Simulation summary

When Li on Ca's site in CaMgP2O7 [P-1] is calculated with r2SCAN with HSE06 band edges (remark: further charges may be stable), the unpaired electron count at charge 0 is 1 and the unpaired electron count at charge -1 is 0.00.